1. HfTiSi [P4/nmm]: MACE-MPA-0 (machine-learned potential) lowest optical phonon at the zone centre (negative if imaginary) 92.87 cm⁻¹
2. Cd3Pb2Se3TeS [Cm]: PET-OMat-S (machine-learned potential) lowest optical phonon at the zone centre (negative if imaginary) 15.91 cm⁻¹
3. Nb4Pt3Rh [Pmmm]: PET-OMat-S (machine-learned potential) lowest optical phonon at the zone centre (negative if imaginary) 89.49 cm⁻¹
4. ScHfCoZn [P4mm]: MACE-MPA-0 (machine-learned potential) lowest optical phonon at the zone centre (negative if imaginary) 97.80 cm⁻¹
5. SrMgCu2As2 [P-3m1]: PET-MAD-S 1.6 (machine-learned potential) lowest optical phonon at the zone centre (negative if imaginary) 65.29 cm⁻¹
6. MoWCu2Rh2 [Imm2]: PBEsol lowest optical phonon at the zone centre (negative if imaginary) -68.47 cm⁻¹
7. Hf3Pt [Pm-3n]: PET-OMat-S (machine-learned potential) lowest optical phonon at the zone centre (negative if imaginary) 68.57 cm⁻¹
8. Sn2TeO5 [P-421c]: SevenNet-0 (machine-learned potential) lowest optical phonon at the zone centre (negative if imaginary) 28.20 cm⁻¹